DFT (LDA) run on body-centered cubic As finished: mean density of states in a window of roughly ±0.4 eV centred on E_F = 0.520 states/eV per atom, energy relative to the Pm-3m phase = 317.1 meV per atom
DFT (LDA) run on ReNiP in Pnma, keeping the MnNiP lattice finished: mean density of states in a window of roughly ±0.4 eV centred on E_F = 0.565 states/eV per atom
DFT-PBE run on AgCuO4 in Imma, uniaxial [010] strain of -2% finished: mean density of states in a window of roughly ±0.4 eV centred on E_F = 0.683 states/eV per atom, largest local magnetic moment (spin contribution) = 0.006 μB, energy relative to the unstrained structure = 2.107 meV per atom, σ (uniaxial, tension positive) = -2.344 GPa
SCAN run on Ta5NbN6 in Cm, at 10 GPa finished: mean density of states in a window of roughly ±0.4 eV centred on E_F = 0.099 states/eV per atom
TPSS run on ordered Ti1.5Zr0.5NbN3 in P3m1, at 12 GPa finished: mean density of states in a window of roughly ±0.4 eV centred on E_F = 0.406 states/eV per atom
DFT (LDA) run on TlIn in Fd-3m finished: mean density of states in a window of roughly ±0.4 eV centred on E_F = 0.486 states/eV per atom, total-energy difference E − E(ordered R-3m) = 0.425 meV per atom
GFN1-xTB (tight binding) run on WMo2VS8 in Pmm2, (100) in-plane biaxial strain of -2.25%, no out-of-plane cell relaxation finished: mean density of states in a window of roughly ±0.4 eV centred on E_F = 0.424 states/eV per atom, energy relative to the unstrained structure = 7.052 meV per atom, average in-plane normal stress (+ tensile, − compressive) = -3.285 GPa
DFT (LDA) run on Si2CGe in Cm finished: mean density of states in a window of roughly ±0.4 eV centred on E_F = 0.176 states/eV per atom
DFT-PBEsol run on PdAuCu2Sn2 in Fmm2 finished: mean density of states in a window of roughly ±0.4 eV centred on E_F = 0.332 states/eV per atom
DFT-r2SCAN run on RuMnO4 in Pmmm finished: mean density of states in a window of roughly ±0.4 eV centred on E_F = 0.318 states/eV per atom, degree of spin polarisation around E_F = 6.99 %, largest local magnetic moment (spin contribution) = 2.848 μB
GFN1-xTB (tight binding) run on NbMo3S8 in Imm2, biaxially strained by -0.5% in the (001) plane finished: mean density of states in a window of roughly ±0.4 eV centred on E_F = 0.328 states/eV per atom
DFT-PBE run on ordered NiGe0.125Si0.875 in R3 finished: mean density of states in a window of roughly ±0.4 eV centred on E_F = 0.396 states/eV per atom
DFT (LDA) run on TaWMo2Se8 in Cm, uniaxial [010] strain of +2.25% (remark: doubtful) finished: mean density of states in a window of roughly ±0.4 eV centred on E_F = 0.266 states/eV per atom
DFT (LDA) run on PtSSe in P-3m1, ordered P-3m1 structure with 12% unlike-atom pairs (remark: doubtful) finished: mean density of states in a window of roughly ±0.4 eV centred on E_F = 0.221 states/eV per atom
DFT-PBEsol run on RuNb4VN6 in P3m1 finished: mean density of states in a window of roughly ±0.4 eV centred on E_F = 0.537 states/eV per atom
PBE+D3(BJ) run on WMoTa2S8 in P3m1, -1.5% biaxial strain in the (0001) plane finished: mean density of states in a window of roughly ±0.4 eV centred on E_F = 0.314 states/eV per atom, energy relative to the unstrained structure = 7.600 meV per atom, average in-plane normal stress (+ tensile, − compressive) = -4.391 GPa
PBE+D3(BJ) run on ordered Hf0.2Ti0.8Se2 in P-3m1, biaxially strained by +1.2% in the (0001) plane finished: mean density of states in a window of roughly ±0.4 eV centred on E_F = 0.294 states/eV per atom, energy relative to the unstrained structure = 2.343 meV per atom, average in-plane normal stress (+ tensile, − compressive) = 1.573 GPa
LDA (VWN) run on Ru2PtAg in P3m1, at 4 GPa finished: mean density of states in a window of roughly ±0.4 eV centred on E_F = 0.690 states/eV per atom
DFT-PBEsol run on CrN in I4/mmm, (001) in-plane biaxial strain of +1%, no out-of-plane cell relaxation (remark: doubtful) finished: mean density of states in a window of roughly ±0.4 eV centred on E_F = 0.617 states/eV per atom
DFT-PBE run on MgVPBr in P4/mmm (remark: doubtful) finished: mean density of states in a window of roughly ±0.4 eV centred on E_F = 0.670 states/eV per atom
DFT (LDA) run on Fe2As in P4/nmm finished: mean density of states in a window of roughly ±0.4 eV centred on E_F = 1.074 states/eV per atom, largest local magnetic moment (spin contribution) = 1.694 μB; vs lab value: ordered moment = 1.28 μB (Cu2Sb type, for Fe, M(I) site)
DFT-r2SCAN run on Ni8In3Bi in P-6m2, at 1.5 GPa finished: mean density of states in a window of roughly ±0.4 eV centred on E_F = 0.697 states/eV per atom
DFT-r2SCAN run on TaNbMo2Co8 in P3m1, +2% uniaxial strain along [1-100], other dimensions held finished: mean density of states in a window of roughly ±0.4 eV centred on E_F = 1.119 states/eV per atom, degree of spin polarisation around E_F = -28.80 %, largest local magnetic moment (spin contribution) = 1.907 μB
optB88-vdW run on Sn4Se5Te3 in Cm finished: mean density of states in a window of roughly ±0.4 eV centred on E_F = 0.346 states/eV per atom